DFT (PBEsol) predicts that the Na-Ca-Al compound NaCaAl<sub>4</sub> (space group F-43m) has an average volume per atom of 20.6 Å³ per atom.

r2SCAN meta-GGA predicts that YGaTe (yttrium gallium telluride) (space group P-3m1) has an enthalpy of formation of -1.01 eV per atom.

BEEF-vdW gives Zr2CuSb3 (space group P-4m2) (compare: mixture) a BEEF-vdW formation energy of -0.429 eV per atom, a formation energy uncertainty from the BEEF-vdW ensemble of 0.170 eV per atom, a spread in the energy relative to the mixture of competing phases of 18 meV/atom and a fraction of the ensemble in which it is lower in energy than the mixture of competing phases of 1 %.

r2SCAN meta-GGA predicts that Rb2Po2O5 (space group Pba2) has an energy relative to competing phases of -18 meV/atom.

r2SCAN+rVV10 predicts that In<sub>2</sub>Te<sub>2</sub>BrCl (space group Pm) has an ε<sub>s</sub> of 10.3.

r2SCAN meta-GGA predicts that Cs<sub>2</sub>GeCl<sub>4</sub> (space group Pnma) has an electronic part of the relative permittivity at the r²SCAN level of 3.09.

DFT (PBEsol) predicts that O3-NaRhO<sub>2</sub> (carriers: electrons, per-atom: 0.1) has a SC transition temperature (electron-doped, 0.1 e⁻/atom) of 12.2 K, an anisotropic T<sub>c</sub> at a doping of 0.1 electrons per atom of 12.6 K, an electron-phonon coupling strength with 0.1 extra electrons per atom of 0.81 and a logarithmically averaged phonon energy ħω_log with 0.1 added electrons per atom of 22.3 meV.

DFT (PBEsol) predicts that ScNiC<sub>2</sub> (scandium nickel carbide) (space group P4/nmm) has a PBEsol (∂P/∂T)_V at room temperature of 5.24 MPa/K.

r2SCAN meta-GGA gives Rb2LiVO4 (space group Cmc21) an enthalpy of formation of -2.44 eV per atom.

r2SCAN meta-GGA predicts that InBi (space group P4/nmm) has a width of the photon-energy interval showing hyperbolic behaviour of 0.00 eV, a metric chroma (C*) of 8, a CIE L* of 87, an a* (redness/greenness) of -5, a b* of 6 and a smallest eigenvalue of the plasma frequency tensor of 2.70 eV.

r2SCAN meta-GGA predicts that YBiV<sub>2</sub>O<sub>8</sub> (yttrium bismuth vanadium oxide) (space group I-4) has an enthalpy of formation of -2.69 eV per atom.

r2SCAN meta-GGA gives β″-MgAl<sub>3</sub> an enthalpy of formation of 0.01 eV per atom.

r2SCAN+rVV10 gives Ba2CaI3Cl3 (space group P31m) (remark: without LO-TO splitting) an ω<sub>max</sub>(Γ) of 226 1/cm.

When Ag2Se (P212121) is measured, the band gap is 0.07 eV (approximate). r2SCAN+rVV10 predicts that Ag<sub>2</sub>Se (silver(I) selenide) (space group Cmcm) has a calculated smallest direct band-gap energy E<sub>g</sub>,dir of 1.00 eV.

r2SCAN meta-GGA gives the Mg-Ni-Pt-Sn compound Mg<sub>3</sub>NiPt<sub>2</sub>Sn<sub>3</sub> (space group I-4m2) a calculated energy band gap of 0.00 eV.

anisotropic Eliashberg theory in r2SCAN gives BaNb4O6 (space group P4/mmm) a T<sub>c</sub> (anisotropic Eliashberg, r2SCAN) of 0.0 K.